formula, theory, remark, result
gas-phase reaction InMe2(nPr) → InMe2 + nPr, ωB97M(2)//PBE0-D3(BJ), not checked against measurements, bond dissociation enthalpy at 298 K 254.4 kJ/mol
gas-phase reaction ZnCl(OMe) → ZnCl + OMe, ωB97M-V//PBE0-D3(BJ), not checked against measurements, bond dissociation enthalpy at 298 K 333.3 kJ/mol; Gibbs free energy of reaction at 298 K and 1 bar 289 kJ/mol; Gibbs free energy of reaction at 500 K and 1 bar 258 kJ/mol; Gibbs free energy of reaction at 700 K and 1 bar 226 kJ/mol